Calculated properties

Compound, Space group, System, Functional, Result
Rb2CdSnCl6, R-3, "(10-10) slab, 6.6 Å film", r2SCAN, mean distance to the nearest neighbour 2.679 Å; distance between the film's outermost nuclei 5.599 Å; shortest distance between two atoms 2.402 Å
FeIrB, Fdd2, -, r²SCAN+rVV10, density of states within about 0.4 eV of the Fermi level 0.472 states/eV per atom; spin polarisation near the Fermi level -53.92 %; largest spin moment on one atom 2.973 μB